{"formula": "ordered Ga0.25Al0.75P", "sg": "P-43m", "case": "Zn-on-Al substitution, ordered alloy", "xc": "DD-RSH-CAM", "r_min(Zn–P), charge state q = 0 [Å]": 2.36, "Zn displacement from the ideal lattice site, charge state 0 [Å]": 0.12, "r_min(Zn–P), charge state q = -1 [Å]": 2.39, "Zn displacement from the ideal lattice site, charge state -1 [Å]": 0.00}